Calculated properties

Hf2Pt2Co2ZnGa [P-4m2], pressurized to 3 GPa | vdW-DF2 | average DOS within approximately ±0.2 eV of the Fermi level 0.657 states/eV per atom | spin polarization near EF -20.22 % | maximum spin magnetic moment on a single atom 0.952 μB
V3Hf2Ta3C8 [P2/m] | HSE06 | average DOS within approximately ±0.4 eV of the Fermi level 0.313 states/eV per atom
Sc2SnTeSe4 [P1] | GW (G₀W₀@HSE06) | calculated band-gap energy 1.97 eV
K2AgBr7 [I4/mmm] | WC | me* 0.23 m_0